Calculated properties

formula; symmetry; case; method; remark; charge-state transition level (+1/0) referenced to the VBM [eV]; donor ionization energy (+1/0) [eV]
LaCuSe2; P21/c, no. 14; Zr substituting for La; hybrid DFT (HSE06); further charges may be stable; 1.29; 0.43